Computed values

Compound, Symmetry, Functional, Result
Ba12Pd5Cu, #12, r2SCAN+rVV10, surface energy of the lowest termination of the easiest face 0.28 J/m²; work function of the lowest termination of the easiest face 2.48 eV
(1 0 -1) Bi3SbSe6 surface, #11, r2SCAN+D4, surface energy 0.29 J/m2
Hg3CdSe4, Pmn21, r2SCAN, energy of formation -0.38 eV/atom
Ag18In8GaAl9O36, #164, r2SCANh, net moment 0.00 μB/atom